First-principles data

Task: estimate the r²SCAN+rVV10//rev-vdW-DF2 result for the reaction cyclo[C(CH3)(NCH3)N(CH3)SiH]* → SiHN(C(CH3)(NCH3))(CH3)* on Ni/Si-terminated NiSi(010) (axes b < a < c) (remark: the same calculation in rev-vdW-DF2 missed its lab check).
Answer: forward activation barrier from the adsorbed reactant 0.16 eV

Task: estimate the DD-PBE0 on HSE06 geometries result for the B_Al–Ca_Al complex in wurtzite aluminum nitride [No. 186] (charge +1, spin 1, about C1 symmetry, nucleus: Al with 4 N at 1.83 to 1.91 Å, 1.91 Å from the atom with the most spin).
Answer: quadrupole coupling constant CQ(²⁷Al) 6.61 MHz and net unpaired spin inside the atomic Voronoi polyhedron -0.001 electrons

Task: estimate the r²SCAN ΔSCF result for Al on Si's site next to a vacancy of C in 4H-SiC [P63mc] (4H polytype, charge -1, on the C site with 4 Si at 1.88 to 1.90 Å and the Si site with 4 C at 1.88 to 1.89 Å, atom: Si with 3 C at 1.88 to 1.94 Å, 1.9 Å from the defect) (remark: such values missed their lab check; the ground state's spin is unsure; the frozen core may make Si's shifts 10 to 20% too large).
Answer: silicon 2p core-electron binding energy minus its value at the same site in the defect-free lattice -1.51 eV, ΔEB(Si 2p) relative to the perfect-crystal Si site average -1.49 eV, initial-state contribution to the Si 2p core-level shift relative to the same site in the perfect crystal -1.03 eV and final-state contribution to the Si 2p core-level shift relative to the same site in the perfect crystal -0.48 eV

Q: What does PBEsol on HSE06 geometries give for the N_O–N_O complex in tetragonal rutile tin dioxide (charge -1, spin 1/2, about Cs symmetry, nucleus: Sn with 1 N at 2.02 Å and 5 O at 2.08 to 2.10 Å, 4.18 Å from the atom with the most spin, mean of 2 alike)?
A: The net unpaired spin inside the atomic Voronoi polyhedron is 0.000 electrons.

Q: What does ωB97M-V/SMD//B3LYP-D4 give for the cleavage of the Y-O bond in Y(OH)2(H2O)-OSi(OH)3 (a model cluster for Y silicate) by aqueous H3PO4 (3 added explicit waters, c(etchant) = 1 mol/L, via initial addition of the new group to the metal) (remark: this method missed its lab check; the change with temperature is unreliable; the metal has fewer neighbors than in many solids, so may react far more easily than its film; the metal may hold too few waters; ωB97M-V's barriers on metals are below measured ones; forms with a further bridge, which can be much lower, were left out)?
A: The ΔG‡ at 80 °C (maximum rise in G from the reactants or any prior minimum) is 43.6 kJ/mol, the log10 of the Eyring rate constant per bond (s⁻¹) at 80 °C and 1 M etchant is 6.4, the ΔG‡ at 160 °C (maximum rise in G from the reactants or any prior minimum) is 44.7 kJ/mol and the log10 of the Eyring rate constant per bond (s⁻¹) at 160 °C and 1 M etchant is 7.6.

Task: estimate the HSE06 result for Tc_Ti in tetragonal strontium titanate (charge 0, spin 3/2, about C1 symmetry, nucleus: O with 1 Ti at 1.90 Å, 1 Tc at 2.00 Å and 2 Sr at 2.67 to 2.72 Å, 2.0 Å from the atom with the most spin) (remark: some of the distortion may be the host's own).
Answer: ¹⁷O hyperfine coupling (Axx + Ayy + Azz)/3 0.79 MHz, ¹⁷O anisotropic hfi parameter (A∥ − a)/2 1.85 MHz, CQ(¹⁷O) -2.62 MHz, EFG asymmetry parameter η 0.05, net unpaired spin inside the atomic Voronoi polyhedron 0.079 electrons and p contribution to the site's PAW-sphere spin magnetisation 0.035 electrons

Q: What does PBEsol ΔSCF on r²SCAN+rVV10 geometries give for a Cl atom (bonded to 2 Hf of the surface) of reacted PCl3 (split into Cl2P (on Hf and O) and Cl (on Hf)) on pristine (-111) facet of m-HfO2 (areal coverage of 0.76 per square nanometer) (remark: not checked against measurements; other products may be lower)?
A: The chemical shift ΔEb of the chlorine 2p3/2 binding energy relative to chlorine bonded to phosphorus in PCl3 vapour is -2.80 eV.

Q: What does HSE06 give for B_Si in hafnon (hafnium silicate) (N↑ − N↓ equivalent to 1 μB at q = 0 and 0 μB at q = -1)?
A: The offset ΔQ of the potential energy curve minima for charge states 0 and -1 is 3.18 amu^½ Å and the largest shift in atomic position between the relaxed 0 and -1 charge states is 0.20 Å.

Task: estimate the G0W0@ωB97X-D3(BJ)//ωB97X-D3(BJ) result for gaseous InCl(OEt) (name: chloro(ethoxo)indium) (remark: not checked against measurements).
Answer: binding energy of occupied level 7, counted from the highest, with levels of like energy grouped 12.5 eV, binding energy of occupied level 8, counted from the highest, with levels of like energy grouped 13.0 eV, binding energy of occupied level 9, counted from the highest, with levels of like energy grouped 13.5 eV, binding energy of occupied level 10, counted from the highest, with levels of like energy grouped 13.8 eV, binding energy of occupied level 11, counted from the highest, with levels of like energy grouped 14.7 eV and binding energy of occupied level 12, counted from the highest, with levels of like energy grouped 15.6 eV

Task: estimate the rev-vdW-DF2 result for Ta(CH3)3Cl2 adsorbed on aluminum-terminated Al3Ta(110) after deposition of 17.2 at./nm² of aluminum (simulation cell of 1.4 nm² in the surface plane) (remark: this method missed its lab check on clean surfaces; it binds differently on the clean surface).
Answer: change in E_ads with respect to the pristine surface (positive = less strongly bound) 0.07 eV

Q: What does PBE0-D3(BJ)//ωB97X-D3(BJ) give for the exchange reaction RuHCl(CO)3(g) + BH3(g) → RuH2(CO)3(g) + BH2Cl(g) (remark: not checked against measurements)?
A: The ΔH of reaction at 298 K is -12.4 kJ/mol.

Q: What does CCSD(T)//ωB97X-D3(BJ) give for the gas-phase dissociative ionization e⁻ + MgCp(vinyl) → MgCp + C2H3⁺ + 2 e⁻ (remark: not checked against measurements)?
A: The Eth (thermochemical, 0 K) is 11.74 eV.

Task: estimate the r²SCAN+rVV10 result for the etch step (*N)(*O)2SiF + HCl(g) → (*N)(*O)SiClF + *OH (HCl breaking the Si-O back bond) on amorphous Si2N2O surface bearing 1.7 NH2 groups, 3.4 OH groups and 3.4 NH groups per square nanometer (initial Si coordination: F 1.59, O 1.62, O 1.62, N 1.70 Å, 1.62 Å bond broken, cell area 1.18 nm²) (remark: one patch of a glass that a learned potential made; one site of one small amorphous model; the surface is metastable, as it has a lower form; so low a frequency is only rough).
Answer: transition-state imaginary frequency ν‡ (lower limit) 84 cm^-1

Task: estimate the r²SCAN on r²SCAN+rVV10 geometries result for P-3m1 HfS2 doped with 1.7×10^21 cm^-3 Br on S sites (5.56% substitution) (periodically doped bulk layered solid, neutral dopants, cell held at the pristine r2SCAN+rVV10 size and shape, no spin-orbit interaction) (remark: the same calculation in HSE06 missed its lab check).
Answer: theoretical bandgap shift of the undoped host with the same number of added electrons and a uniform compensating background 0.029 eV, m*_opt (undoped host + jellium, same electron concentration) 0.720 m_0 and unscreened plasma energy ħω_p of the undoped host at the same electron density in jellium 1.78 eV

Task: estimate the rev-vdW-DF2 result for the reaction Hf(MeCp)2(NH2)* → Hf(MeCp)2* + NH2* on Hf/N-terminated HfN(100) (remark: this method puts whole depositions too far uphill).
Answer: reaction energy with each species adsorbed separately 0.46 eV

Q: What does harmonic transition-state theory on r²SCAN+rVV10//rev-vdW-DF2 give for the reaction SiH2I2* → SiH2I* + I* on Si-terminated tetragonal WSi2(112) precovered with 14.5 Si per nm² (1.24 nm² cell) (remark: the same calculation in rev-vdW-DF2 missed its lab check on clean surfaces' barriers; an adsorbed state may be short-lived; the barrier may be far too high, as the path may not begin at the reactant's lowest pose; the search may have missed a lower arrangement of the layer)?
A: The log10 kb (s⁻¹ per site, unit coverages) at 300 °C is -4.0.

Task: estimate the LAK on r²SCAN geometries result for an O atom (bonded to 1 In and 2 Ga; 2.89 Å from the defect) at interstitial H (charge -1; as a hydroxyl; nearest metals Ga at 2.5 Å, Ga at 2.6 Å, Ga at 2.8 Å, Ga at 3.0 Å and Ga at 3.2 Å) in amorphous In-Ga oxide (In:Ga = 1:5) (remark: such values missed their lab check; a learned potential made the glass; metals trap two of the electrons, and in HSE06 such forms are almost never as stable as charge +1; includes a lasting rearrangement of the glass).
Answer: ¹⁷O QCC (C_Q) -4.55 MHz

Task: estimate the HSE06 on r²SCAN geometries result for an In atom (bonded to 5 O; 3.31 Å from the defect) at an O vacancy holding two H (charge +2; as one H on metal and a hydroxyl; the missing O was bonded to 2 In and 1 Zn; nearest metals Zn at 1.8 Å, In at 2.2 Å, In at 2.5 Å, In at 3.4 Å and In at 3.4 Å) in amorphous In-Zn oxide (In:Zn = 5:1) (remark: such values missed their lab check, which had only other elements; a learned potential made the glass; the sign means little, as η is near 1).
Answer: ¹¹⁵In C_Q 191 MHz

Task: estimate the ωB97M-V/SMD//B3LYP-D4 result for the aqueous-phase oxidation of SiH2(GeH3)-GeH3 (a model cluster for SiGe) with HOCl at the Si-Ge bond (concerted oxidation with 3 additional explicit waters, etchant concentration 1 mol L⁻¹) (remark: this method missed its lab check; only the oxidant's O transfer was searched, and its Cl transfer may be much faster; ωB97M-V's barriers for Ge and SiGe are far above those from measured etch rates).
Answer: gas-phase electronic contribution to ΔG‡ at 25 °C 95.1 kJ/mol, continuum solvation contribution to the Gibbs energy of activation at 25 °C -40.1 kJ/mol, ZPE correction to the activation free energy at 25 °C -0.3 kJ/mol, thermal enthalpy term ΔH‡_therm of the Gibbs energy of activation at 25 °C 1.6 kJ/mol and −TΔ‡S (25 °C) 49.6 kJ/mol

Q: What does HSE06 on r²SCAN geometries give for an In atom (neighbours O at 2.07, 2.07, 2.11, 2.16 and 2.23 Å; nearest metal In at 3.21 Å; 4.39 Å from the defect) at an O vacancy with one H 2.4 Å away (charge 0; as H on metal; the missing O was bonded to 3 In and 1 Ga; the metals nearest to the vacant site are Ga at 1.6 Å, In at 2.3 Å, In at 2.5 Å, In at 3.6 Å and Ga at 3.8 Å) in amorphous In-Ga-Zn-O (In:Ga:Zn = 3:1:1) (remark: a learned potential made the glass; it may ionize in a larger cell; this form is never the stable one in HSE06)?
A: The s-channel spin population in the atom's projector augmented-wave sphere is 0.005 electrons, the p spin population ρp inside the atom's PAW sphere is 0.001 electrons and the d-projected spin population within the atomic PAW sphere is 0.001 electrons.

Task: estimate the PBEsol on HSE06 geometries result for interstitial H (charge -1; 3.7 Å into the amorphous HfO2 from the SiO2/HfO2 interface nearest the channel's lower face; nearest its centre are H at 0.0 Å, Hf at 2.0 Å and Hf at 2.2 Å) in a stack of HfO2/SiO2 on Si(110) (remark: atoms' shifts narrowly missed their lab check; one small model of the interface; includes a wider rearrangement of the stack).
Answer: change in O 1s binding energy on introducing the defect (initial-state model, single atom, higher in value of 2 kinds of site 2.7 Å from the defect centre) -0.05 eV, O 1s ΔBE due to the defect (initial state, single atom, r = 2.9 Å from the defect centre) 0.03 eV, Hf 4f ΔBE due to the defect (initial state, single atom, r = 3.0 Å from the defect centre) -0.25 eV, Hf 4f ΔBE due to the defect (initial state, single atom, r = 3.1 Å from the defect centre) -0.07 eV, O 1s ΔBE due to the defect (initial state, single atom, r = 3.2 Å from the defect centre) -0.45 eV and O 1s ΔBE due to the defect (initial state, single atom, r = 3.3 Å from the defect centre) -0.17 eV

Task: estimate the r²SCAN+rVV10 result for Hf0.5Zr0.5O2:La,H (P21/c monoclinic) with 6.25% cation-site La and 3.12% anion-site H (stress-free, Hf15Zr15La2O62H2 SQS supercell, one configuration) (remark: not checked against measurements).
Answer: energy referenced to the polar Pca21 structure -11.4 meV per formula unit

Task: estimate the r²SCAN+rVV10 result for the reaction O-H* + AlH3(NMe3) → O-AlH2(NMe3)* + H2 (first ligand exchange) on (101) surface of α-cristobalite SiO2 with 4.9 Q³ silanols per nm² (periodic cell with a 1.63 nm² cross section) (remark: not checked against measurements).
Answer: reactant adsorption energy (negative if bound) -0.78 eV, energy of the separated products relative to the separated reactants -2.03 eV, ΔE from infinitely separated reactants to infinitely separated products for the best of the sites tested -2.16 eV, ΔE (separated reactants → adsorbed products, before desorption) -2.10 eV and ΔE_des (gaseous product) 0.07 eV

Q: What does r²SCAN on r²SCAN+rVV10 geometries give for one Ar atom in amorphous Zr2Al2O7 network (at one cell's bottleneck, in a ring of 1 Al, 4 Zr and 5 O atoms, centred 1.73 Å from the nearest atom of the undisturbed glass, closest contact Ar to O 2.38 Å) (remark: not checked against measurements; a learned potential made the glass; bonds of the glass change; a lower path may be missing)?
A: The overall permeation barrier along the optimal minimum-energy path (MEP) through the glass, referenced to the isolated gas species is 5.54 eV and the diffusion energy barrier ΔE_diff (top of the easiest pathway through the glass, with the lowest-energy site as zero) is 3.92 eV.

Q: What does r²SCAN+rVV10 give for an unsupported (011) nanosheet comprising 8 cationic layers of m-Hf0.5Zr0.5O2 (P21/c) (Hf/Zr in alternate layers, double-sided adsorption, 3 NH3 per side, cell area 38 Å²) (remark: not checked against measurements; sensitive to the arrangement of H)?
A: The interlayer separation Δz between cation planes 1 and 2 (plane 1 on the higher-vacuum-level side) is 1.491 Å, the interlayer separation Δz between cation planes 2 and 3 (plane 1 on the higher-vacuum-level side) is 2.166 Å, the interlayer separation Δz between cation planes 3 and 4 (plane 1 on the higher-vacuum-level side) is 1.535 Å, the interlayer separation Δz between cation planes 4 and 5 (plane 1 on the higher-vacuum-level side) is 2.153 Å, the interlayer separation Δz between cation planes 5 and 6 (plane 1 on the higher-vacuum-level side) is 1.540 Å and the interlayer separation Δz between cation planes 6 and 7 (plane 1 on the higher-vacuum-level side) is 2.154 Å.

Q: What does rev-vdW-DF2//r²SCAN+rVV10 give for the reaction O-H* + TaCl5 → O-TaCl4* + HCl (first ligand exchange) on hydroxylated α-Al2O3(0001), with 15.3 bridging OH per nm² (1.37 nm² cell) (remark: r2SCAN+rVV10 missed its lab check on barriers; a lower path may exist; the path ends above the lowest product, and the step's own rise may be far lower)?
A: The energetic span of the reaction path, desorption included (largest rise from any state to a later one) is 0.89 eV.

Task: estimate the harmonic transition-state theory on rev-vdW-DF2 result for the reaction Rh(acac)* + H* → Rh* + Hacac* on Rh(100) (Hacac: acetylacetone (enol), acac: acetylacetonate) (remark: this method missed its lab check on barriers).
Answer: common logarithm of the rate constant of the forward reaction in s⁻¹ per site, at 200 °C and unit coverages 1.0, common logarithm of the rate constant of the forward reaction in s⁻¹ per site, at 300 °C and unit coverages 3.2, common logarithm of the rate constant of the forward reaction in s⁻¹ per site, at 400 °C and unit coverages 4.7 and log10 kb (s⁻¹ per site, unit coverages) at 300 °C 5.5

Q: What does rev-vdW-DF2 give for a 5-layer WS2 stack with stacking sequence AbA CaC BcB CaC AbA from bottom to top (sites labeled bottom to top, uppercase for anions and lowercase for cations) (remark: not checked against measurements; this method probably binds layers somewhat too strongly)?
A: The binding energy per interface between layers is 22.54 meV/Å².

Q: What does LC-ωPBE-D3(BJ)/SMD//B3LYP-D4 give for rupture of the B-O bond in the BSG cluster model B(OH)F-OSi(OH)3 by 2HF (aq) (3 extra explicit H2O, [preassociated etchant] = 1 M, associative mechanism) (remark: this method missed its lab check; no saddle was found, so a constrained structure stands in for it)?
A: The Gibbs energy change from the separated reactants to transition state 2 (B–O bond scission accompanied by 3 hydrogen transfers) at 25 °C is 37.5 kJ/mol.

Q: What does LC-ωPBE-D3(BJ)/SMD//B3LYP-D4 give for Sn–O bond cleavage in the Sn(OH)3–OIn(OH)2(H2O) cluster (model of oxides of In, Ga, Zn or Sn such as IGZO or ITO) by aqueous OH⁻ (reactants plus 3 explicit H2O, etchant conc. 1 M, hydrolysis route) (remark: this method missed its lab check; the metal has fewer neighbors than in many solids, so may react far more easily than its film; the metal may hold too few waters; ωB97M-V's barriers on metals are below measured ones; forms with a further bridge, which can be much lower, were left out)?
A: The ΔG‡ at 25 °C (maximum rise in G from the reactants or any prior minimum) is 48.3 kJ/mol and the log10 of the Eyring rate constant per bond (s⁻¹) at 25 °C and 1 M etchant is 4.3.

Task: estimate the PBEsol at r²SCAN's lattice result for the Cd_In–Si_In complex in ZB indium phosphide (charge 0, Cs symmetry, local vibrational mode: the highest of 8 found about its light atoms, mainly a stretch of P-Si) (remark: further local modes may be missing).
Answer: harmonic frequency calculated in the 64-atom host supercell with one k-point 419 cm^-1

Task: estimate the HISS result for the N_O–v_Zn complex in wurtzite zinc oxide [No. 186] (N↑ − N↓ equivalent to 1 μB at q = +2 and 2 μB at q = +1) (remark: one charge is never the lowest (negative U); the same atoms are lower as another defect; it has rearranged away from the named sites; from an extrapolated curve; such values missed their lab check).
Answer: Franck–Condon relaxation energy in charge state +2 after a vertical transition from charge state +1 2.24 eV and Franck–Condon relaxation energy in charge state +1 after a vertical transition from charge state +2 4.21 eV